Calculated properties

Within rVV10, ZrWSSe3 (P3m1, trigonal) (superlattice with a 4 + 4 repeat) is found to have a ΔEf of -0.83 eV per atom.

Ba6PNBi2 (P-6m2, hexagonal) (superlattice with a 2 + 2 repeat) was studied in DFT-PBE, where its average volume per atom equals 39.3 Å³ per atom.

CoNiGe4 (R-3m) was studied in DFT-PBE, where its near-Fermi-level density of states (DOS, window half-width ≈ 0.4 eV) equals 0.357 states/eV per atom.

Within rev-vdW-DF2, a freestanding sheet of gallium monosulfide (parallel-stacked bilayer, S on top of Ga) is found to have a conduction band minimum below the vacuum level of 4.08 eV.

Within DFT-PBE, zinc-blende aluminium nitride is found to have a CBM effective mass of 0.37 m_0.

Within DFT-r2SCAN, LiSbSe2 (Pmmn, orthorhombic) is found to have an a of 4.036 Å, a lattice parameter b of 5.638 Å, a c-axis lattice parameter of 8.234 Å, a D_calc of 5.080 g/cm^3, an average distance from each atom to its closest neighbor of 2.735 Å and an average distance d_avg from Li to the 6 nearest atoms of 2.848 Å.

RuPtNi2Si4 (Pm) (1 + 1 superlattice) was studied in DFT (LDA) (remark: doubtful: it includes the strain energy of another functional's geometry), where its ΔEf equals -0.62 eV per atom.

ordered Mg0.25Cd0.25Zn0.5O (Pm, monoclinic) (superlattice with a 1 + 1 repeat) was studied in SevenNet-l3i5 (machine-learned potential), where its ΔEf equals -1.61 eV per atom.

NaAgIn2Se4 (Pc, monoclinic) (superlattice with a 2 + 2 repeat) was studied in DFT-PBEsol, where its ΔEf equals -0.56 eV per atom.

Within r²SCAN+D3(BJ), a freestanding sheet of BiSbSeTe2 (double layer, interlayer rotation 180°, Te at the Se top site) is found to have a calculated bandgap energy of 0.70 eV.

CuAgPdSn (P21, monoclinic) (superlattice with a 2 + 2 repeat) was studied in DFT-PBEsol, where its D_calc equals 10.36 g/cm^3, its average distance from each atom to its closest neighbor equals 2.712 Å, its a equals 4.860 Å, its lattice parameter b equals 5.755 Å, its c-axis lattice parameter equals 9.089 Å and its conventional unit-cell parameter β equals 90.50 degrees.

Ta2TiCN2 (Pm, monoclinic) was studied in DFT-PBEsol, where its ΔEf equals -1.01 eV per atom.